Calculated properties

[transition-state theory on ωB97M-V//PBE0-D3(BJ)] the gas-phase reaction HfCp2Cl2 + NH3 → HfCpCl2(NH2) + CpH (remark: not checked against measurements; the barrier from the reactants' complex may be much higher): log10 of the rate per molecule in s⁻¹ under 100 Pa of the co-reactant (200 °C) = -12.2, log10 of the rate per molecule in s⁻¹ under 100 Pa of the co-reactant (300 °C) = -9.6, log10 of the rate per molecule in s⁻¹ under 100 Pa of the co-reactant (400 °C) = -7.8
[transition-state theory on PBE0-D3(BJ)] gas-phase reaction Mg(iPr-amd)2 + NH3 → Mg(NH2)(iPr-amd) + HiPr-amd, iPr-amd: N,N'-diisopropylacetamidinato (remark: not checked against measurements; the saddle lies below the separated products; the reactants first form a complex; the barrier from the reactants' complex may be much higher): log10 of the rate per molecule in s⁻¹ under 100 Pa of the co-reactant (200 °C) = -3.0, log10 of the rate per molecule in s⁻¹ under 100 Pa of the co-reactant (300 °C) = -0.6, log10 of the rate per molecule in s⁻¹ under 100 Pa of the co-reactant (400 °C) = 1.1
[transition-state theory on ωB97M-V] gas-phase reaction Al(acac)3 + NH3 → Al(NH2)(acac)2 + Hacac, acac: acetylacetonato (remark: not checked against measurements; the saddle lies below the separated products; the barrier from the reactants' complex may be much higher): log10 of the rate per molecule in s⁻¹ under 100 Pa of the co-reactant (200 °C) = -12.2, log10 of the rate per molecule in s⁻¹ under 100 Pa of the co-reactant (300 °C) = -9.6, log10 of the rate per molecule in s⁻¹ under 100 Pa of the co-reactant (400 °C) = -7.8
[transition-state theory on r2SCAN-D4//PBE0-D3(BJ)] gas-phase reaction BEt3 + NH3 → BEt2(NH2) + C2H6 (remark: not checked against measurements; the barrier from the reactants' complex may be much higher): log10 of the rate per molecule in s⁻¹ under 100 Pa of the co-reactant (200 °C) = -6.8, log10 of the rate per molecule in s⁻¹ under 100 Pa of the co-reactant (300 °C) = -5.2, log10 of the rate per molecule in s⁻¹ under 100 Pa of the co-reactant (400 °C) = -4.0
[transition-state theory on PBE0-D3(BJ)] gas-phase reaction Sb(NMe2)3 + NH3 → Sb(NH2)(NMe2)2 + HNMe2 (remark: not checked against measurements; the barrier from the reactants' complex may be much higher): log10 of the rate per molecule in s⁻¹ under 100 Pa of the co-reactant (200 °C) = -5.2, log10 of the rate per molecule in s⁻¹ under 100 Pa of the co-reactant (300 °C) = -3.8, log10 of the rate per molecule in s⁻¹ under 100 Pa of the co-reactant (400 °C) = -2.9
[transition-state theory on ωB97M(2)//PBE0-D3(BJ)] gas-phase reaction GeH4 + NH3 → GeH3(NH2) + H2 (remark: not checked against measurements; the barrier from the reactants' complex may be much higher): log10 of the rate per molecule in s⁻¹ under 100 Pa of the co-reactant (200 °C) = -20.7, log10 of the rate per molecule in s⁻¹ under 100 Pa of the co-reactant (300 °C) = -16.4, log10 of the rate per molecule in s⁻¹ under 100 Pa of the co-reactant (400 °C) = -13.3
[transition-state theory on r2SCAN-D4//PBE0-D3(BJ)] the gas-phase reaction SiH3(NSi2H6) + NH3 → SiH2(NH2)(NSi2H6) + H2, NSi2H6: disilylamido (remark: not checked against measurements; the barrier from the reactants' complex may be much higher): log10 of the rate per molecule in s⁻¹ under 100 Pa of the co-reactant (200 °C) = -11.9, log10 of the rate per molecule in s⁻¹ under 100 Pa of the co-reactant (300 °C) = -9.4, log10 of the rate per molecule in s⁻¹ under 100 Pa of the co-reactant (400 °C) = -7.7
[transition-state theory on ωB97M-V//PBE0-D3(BJ)] the gas-phase reaction Sn(tBu)(NMe2)3 + H2O → Sn(NMe2)3(OH) + isobutane (remark: not checked against measurements; the barrier from the reactants' complex may be much higher): log10 of the rate per molecule in s⁻¹ under 100 Pa of the co-reactant (200 °C) = -15.1, log10 of the rate per molecule in s⁻¹ under 100 Pa of the co-reactant (300 °C) = -12.1, log10 of the rate per molecule in s⁻¹ under 100 Pa of the co-reactant (400 °C) = -9.9
[transition-state theory on ωB97M-V//PBE0-D3(BJ)] gas-phase reaction Ru(acac)3 + H2O → Ru(OH)(acac)2 + Hacac, acac: acetylacetonato (remark: not checked against measurements; the saddle lies below the separated products; the barrier from the reactants' complex may be much higher): log10 of the rate per molecule in s⁻¹ under 100 Pa of the co-reactant (200 °C) = -7.4, log10 of the rate per molecule in s⁻¹ under 100 Pa of the co-reactant (300 °C) = -5.7, log10 of the rate per molecule in s⁻¹ under 100 Pa of the co-reactant (400 °C) = -4.5
[transition-state theory on CCSD(T)//PBE0-D3(BJ)] the gas-phase reaction Sc(NMe2)3 + NH3 → Sc(NH2)(NMe2)2 + HNMe2 (remark: not checked against measurements; the saddle lies below the separated products; the reactants first form a complex; the barrier from the reactants' complex may be much higher; at the collision or kT/h limit): log10 of the rate per molecule in s⁻¹ under 100 Pa of the co-reactant (400 °C) = 6.9
[transition-state theory on r2SCAN-D4//PBE0-D3(BJ)] gas-phase reaction Cu(dmap) + H2O → Cu(OH) + Hdmap, dmap: 1-dimethylamino-2-propoxo (remark: not checked against measurements; the saddle lies below the separated products; the reactants first form a complex; the barrier from the reactants' complex may be much higher): log10 of the rate per molecule in s⁻¹ under 100 Pa of the co-reactant (200 °C) = 2.7, log10 of the rate per molecule in s⁻¹ under 100 Pa of the co-reactant (300 °C) = 3.6, log10 of the rate per molecule in s⁻¹ under 100 Pa of the co-reactant (400 °C) = 4.2
[transition-state theory on r2SCAN-D4//ωB97M-V] the gas-phase reaction Fe(acac)2 + H2O → Fe(OH)(acac) + Hacac, acac: acetylacetonato (remark: not checked against measurements; the saddle lies below the separated products; the barrier from the reactants' complex may be much higher): log10 of the rate per molecule in s⁻¹ under 100 Pa of the co-reactant (200 °C) = -1.8, log10 of the rate per molecule in s⁻¹ under 100 Pa of the co-reactant (300 °C) = 0.2, log10 of the rate per molecule in s⁻¹ under 100 Pa of the co-reactant (400 °C) = 1.7
[transition-state theory on PBE0-D3(BJ)] gas-phase reaction Hf(MeCp)2Me(OMe) + HF → Hf(MeCp)2F(OMe) + CH4 (remark: not checked against measurements; the barrier from the reactants' complex may be much higher): log10 of the rate per molecule in s⁻¹ under 100 Pa of the co-reactant (200 °C) = 1.3, log10 of the rate per molecule in s⁻¹ under 100 Pa of the co-reactant (300 °C) = 1.5, log10 of the rate per molecule in s⁻¹ under 100 Pa of the co-reactant (400 °C) = 1.6
[transition-state theory on ωB97M(2)//PBE0-D3(BJ)] gas-phase reaction MoCpEt(CO)3 + NH3 → MoCp(NH2)(CO)3 + C2H6 (remark: not checked against measurements; the barrier from the reactants' complex may be much higher): log10 of the rate per molecule in s⁻¹ under 100 Pa of the co-reactant (200 °C) = -23.2, log10 of the rate per molecule in s⁻¹ under 100 Pa of the co-reactant (300 °C) = -18.6, log10 of the rate per molecule in s⁻¹ under 100 Pa of the co-reactant (400 °C) = -15.4
[transition-state theory on r2SCAN-D4//PBE0-D3(BJ)] the gas-phase reaction Ru(Me-amd)2(CO)2 + H2 → RuH(Me-amd)(CO)2 + HMe-amd, Me-amd: N,N'-dimethylacetamidinato (remark: not checked against measurements; oxidative addition wasn't searched): log10 of the rate per molecule in s⁻¹ under 100 Pa of the co-reactant (200 °C) = -6.0, log10 of the rate per molecule in s⁻¹ under 100 Pa of the co-reactant (300 °C) = -4.2, log10 of the rate per molecule in s⁻¹ under 100 Pa of the co-reactant (400 °C) = -2.8
[transition-state theory on ωB97M-V] gas-phase reaction La(OMe)3 + NH3 → La(NH2)(OMe)2 + MeOH (remark: not checked against measurements; the saddle lies below the separated products; the reactants first form a complex; the barrier from the reactants' complex may be much higher): log10 of the rate per molecule in s⁻¹ under 100 Pa of the co-reactant (200 °C) = -1.7, log10 of the rate per molecule in s⁻¹ under 100 Pa of the co-reactant (300 °C) = -0.1, log10 of the rate per molecule in s⁻¹ under 100 Pa of the co-reactant (400 °C) = 1.1